Computed values

Calculations on Ba3Sb2P [P-62m] (at 300 K) with r²SCAN+rVV10 yield a lattice thermal conductivity within one 100 nm grain (a) of 1.2 W/(m K), a lattice thermal conductivity within one 100 nm grain (b) of 1.2 W/(m K) and a lattice thermal conductivity within one 100 nm grain (c) of 1.7 W/(m K).
With r2SCAN meta-GGA, we obtain for CuZnGaSe3 [Cm] (at 600 K) a lattice thermal conductivity within one 100 nm grain (a) of 2.1 W/(m K), a lattice thermal conductivity within one 100 nm grain (b) of 2.4 W/(m K) and a lattice thermal conductivity within one 100 nm grain (c) of 1.9 W/(m K).
With r2SCAN meta-GGA, we obtain for MgTa2S4 [Imm2] (at 600 K) a lattice thermal conductivity within one 100 nm grain (a) of 6.8 W/(m K), a lattice thermal conductivity within one 100 nm grain (b) of 1.8 W/(m K) and a lattice thermal conductivity within one 100 nm grain (c) of 6.1 W/(m K).
With r²SCAN+rVV10, we obtain for Ba4TeSeI2 [P2/m] (at 300 K) (remark: metallic, and in good metals electrons carry most of the heat; the lattice part leaves out scattering by electrons, so may be too high) a lattice thermal conductivity within one 100 nm grain (a) of 4.4 W/(m K), a lattice thermal conductivity within one 100 nm grain (b) of 4.6 W/(m K) and a lattice thermal conductivity within one 100 nm grain (c) of 4.0 W/(m K).
Calculations on PdZrF6 [P-31c] (at 300 K) with r2SCAN meta-GGA yield a lattice thermal conductivity within one 100 nm grain (a) of 1.7 W/(m K), a lattice thermal conductivity within one 100 nm grain (b) of 1.7 W/(m K) and a lattice thermal conductivity within one 100 nm grain (c) of 3.0 W/(m K).
Calculations on BaInIO6 [P312] (T = 300 K) with r2SCAN meta-GGA yield a lattice thermal conductivity within one 100 nm grain (a) of 3.5 W/(m K), a lattice thermal conductivity within one 100 nm grain (b) of 3.5 W/(m K) and a lattice thermal conductivity within one 100 nm grain (c) of 2.2 W/(m K).
Calculations on Na4FePtO6 [C2] (T = 600 K) with r²SCAN+U yield a lattice thermal conductivity within one 100 nm grain (a) of 2.6 W/(m K), a lattice thermal conductivity within one 100 nm grain (b) of 2.4 W/(m K) and a lattice thermal conductivity within one 100 nm grain (c) of 1.8 W/(m K).
With r2SCAN meta-GGA, we obtain for La2AgS4 [P21/c] (at 300 K) a lattice thermal conductivity within one 100 nm grain (a) of 0.57 W/(m K), a lattice thermal conductivity within one 100 nm grain (b) of 0.57 W/(m K) and a lattice thermal conductivity within one 100 nm grain (c) of 0.62 W/(m K).
With r2SCAN meta-GGA, we obtain for CuGaGeS4 [I-4] (at 600 K) a lattice thermal conductivity within one 100 nm grain (a) of 2.6 W/(m K), a lattice thermal conductivity within one 100 nm grain (b) of 2.6 W/(m K) and a lattice thermal conductivity within one 100 nm grain (c) of 3.0 W/(m K).
With r2SCAN meta-GGA, we obtain for ZnPtTeO6 [P4_2nm] (T = 600 K) a lattice thermal conductivity within one 100 nm grain (a) of 5.6 W/(m K), a lattice thermal conductivity within one 100 nm grain (b) of 5.6 W/(m K) and a lattice thermal conductivity within one 100 nm grain (c) of 6.0 W/(m K).
Calculations on quartz-type GaAsO4 (T = 600 K) with r2SCAN meta-GGA yield a lattice thermal conductivity within one 100 nm grain (a) of 1.4 W/(m K), a lattice thermal conductivity within one 100 nm grain (b) of 1.4 W/(m K) and a lattice thermal conductivity within one 100 nm grain (c) of 2.3 W/(m K).
Calculations on Zr2Pt2AlBi [I-42d] (T = 600 K) with r2SCAN meta-GGA yield a lattice thermal conductivity within one 100 nm grain (a) of 2.9 W/(m K), a lattice thermal conductivity within one 100 nm grain (b) of 2.9 W/(m K) and a lattice thermal conductivity within one 100 nm grain (c) of 2.6 W/(m K).
Calculations on NaBO2 [R-3c] (T = 300 K) with r2SCAN meta-GGA yield a lattice thermal conductivity within one 100 nm grain (a) of 1.3 W/(m K), a lattice thermal conductivity within one 100 nm grain (b) of 1.3 W/(m K) and a lattice thermal conductivity within one 100 nm grain (c) of 1.0 W/(m K).
Calculations on Mn2FeGaO6 [P1] (at 600 K) with r²SCAN+U yield a lattice thermal conductivity within one 100 nm grain (a) of 3.3 W/(m K), a lattice thermal conductivity within one 100 nm grain (b) of 3.2 W/(m K) and a lattice thermal conductivity within one 100 nm grain (c) of 3.5 W/(m K).
Calculations on Li2O2 [P-62m] (T = 300 K) with r2SCAN meta-GGA yield a lattice thermal conductivity within one 100 nm grain (a) of 5.9 W/(m K), a lattice thermal conductivity within one 100 nm grain (b) of 5.9 W/(m K) and a lattice thermal conductivity within one 100 nm grain (c) of 9.5 W/(m K).
Calculations on LiBa2B5O10 [P2_1/m] (T = 300 K) with r2SCAN meta-GGA yield a lattice thermal conductivity within one 100 nm grain (a) of 2.7 W/(m K), a lattice thermal conductivity within one 100 nm grain (b) of 1.0 W/(m K) and a lattice thermal conductivity within one 100 nm grain (c) of 1.3 W/(m K).
With r²SCAN+U, we obtain for NiZrTeO6 [P-31c] (at 600 K) a lattice thermal conductivity within one 100 nm grain (a) of 2.1 W/(m K), a lattice thermal conductivity within one 100 nm grain (b) of 2.1 W/(m K) and a lattice thermal conductivity within one 100 nm grain (c) of 1.9 W/(m K).
Calculations on CuAl3Se5 [P1] (T = 300 K) with r2SCAN meta-GGA yield a lattice thermal conductivity within one 100 nm grain (a) of 2.3 W/(m K), a lattice thermal conductivity within one 100 nm grain (b) of 2.6 W/(m K) and a lattice thermal conductivity within one 100 nm grain (c) of 2.2 W/(m K).
Calculations on AgSbTeO6 [P-31c] (T = 600 K) with r2SCAN meta-GGA yield a lattice thermal conductivity within one 100 nm grain (a) of 2.6 W/(m K), a lattice thermal conductivity within one 100 nm grain (b) of 2.6 W/(m K) and a lattice thermal conductivity within one 100 nm grain (c) of 0.54 W/(m K).
With r²SCAN+U, we obtain for ScIn2CrO6 [R3] (T = 300 K) a lattice thermal conductivity within one 100 nm grain (a) of 6.0 W/(m K), a lattice thermal conductivity within one 100 nm grain (b) of 6.0 W/(m K) and a lattice thermal conductivity within one 100 nm grain (c) of 6.2 W/(m K).
With r²SCAN+rVV10, we obtain for Zn2Sn2SbP3 [C2] (T = 300 K) a lattice thermal conductivity within one 100 nm grain (a) of 6.1 W/(m K), a lattice thermal conductivity within one 100 nm grain (b) of 6.5 W/(m K) and a lattice thermal conductivity within one 100 nm grain (c) of 7.0 W/(m K).
Calculations on MnPS3 [C2/m] (at 600 K) with r²SCAN+rVV10 yield a lattice thermal conductivity within one 100 nm grain (a) of 2.5 W/(m K), a lattice thermal conductivity within one 100 nm grain (b) of 2.4 W/(m K) and a lattice thermal conductivity within one 100 nm grain (c) of 0.80 W/(m K).
With r2SCAN meta-GGA, we obtain for CsSc5S8 [C2/m] (T = 600 K) a lattice thermal conductivity within one 100 nm grain (a) of 0.95 W/(m K), a lattice thermal conductivity within one 100 nm grain (b) of 2.2 W/(m K) and a lattice thermal conductivity within one 100 nm grain (c) of 0.73 W/(m K).
With r²SCAN+rVV10, we obtain for Tb6OsI10 [P-1] (T = 300 K) a lattice thermal conductivity within one 100 nm grain (a) of 0.65 W/(m K), a lattice thermal conductivity within one 100 nm grain (b) of 0.52 W/(m K) and a lattice thermal conductivity within one 100 nm grain (c) of 0.49 W/(m K).
With r2SCAN meta-GGA, we obtain for FePdOTe [P4/nmm] (T = 300 K) (remark: metallic, and in good metals electrons carry most of the heat; the lattice part leaves out scattering by electrons, so may be too high) a lattice thermal conductivity within one 100 nm grain (a) of 4.0 W/(m K), a lattice thermal conductivity within one 100 nm grain (b) of 4.0 W/(m K) and a lattice thermal conductivity within one 100 nm grain (c) of 1.0 W/(m K).
With r2SCAN meta-GGA, we obtain for Tb2S3 [Pnma] (at 600 K) a lattice thermal conductivity within one 100 nm grain (a) of 0.99 W/(m K), a lattice thermal conductivity within one 100 nm grain (b) of 1.7 W/(m K) and a lattice thermal conductivity within one 100 nm grain (c) of 0.86 W/(m K).
Calculations on Rb3Mn2Br2Cl5 [I4/mmm] (T = 300 K) with r²SCAN+U+rVV10 yield a lattice thermal conductivity within one 100 nm grain (a) of 1.0 W/(m K), a lattice thermal conductivity within one 100 nm grain (b) of 1.0 W/(m K) and a lattice thermal conductivity within one 100 nm grain (c) of 0.42 W/(m K).
With r2SCAN meta-GGA, we obtain for double perovskite Eu2HoTaO6 (T = 600 K) a lattice thermal conductivity within one 100 nm grain (a) of 1.8 W/(m K), a lattice thermal conductivity within one 100 nm grain (b) of 1.8 W/(m K) and a lattice thermal conductivity within one 100 nm grain (c) of 1.8 W/(m K).
Calculations on PtGe2Te2S2 [C2/m] (T = 600 K) with r²SCAN+rVV10 yield a lattice thermal conductivity within one 100 nm grain (a) of 3.8 W/(m K), a lattice thermal conductivity within one 100 nm grain (b) of 5.6 W/(m K) and a lattice thermal conductivity within one 100 nm grain (c) of 1.2 W/(m K).
With r2SCAN meta-GGA, we obtain for Ca2ZrS4 [Pbam] (at 300 K) a lattice thermal conductivity within one 100 nm grain (a) of 1.7 W/(m K), a lattice thermal conductivity within one 100 nm grain (b) of 1.2 W/(m K) and a lattice thermal conductivity within one 100 nm grain (c) of 3.1 W/(m K).
Calculations on LaPtSbO6 [P312] (at 600 K) with r2SCAN meta-GGA yield a lattice thermal conductivity within one 100 nm grain (a) of 3.8 W/(m K), a lattice thermal conductivity within one 100 nm grain (b) of 3.8 W/(m K) and a lattice thermal conductivity within one 100 nm grain (c) of 2.4 W/(m K).
Calculations on MnPSe4 [C2/m] (T = 600 K) with r²SCAN+rVV10 (remark: metallic, and in good metals electrons carry most of the heat; the lattice part leaves out scattering by electrons, so may be too high) yield a lattice thermal conductivity within one 100 nm grain (a) of 0.58 W/(m K), a lattice thermal conductivity within one 100 nm grain (b) of 4.6 W/(m K) and a lattice thermal conductivity within one 100 nm grain (c) of 5.3 W/(m K).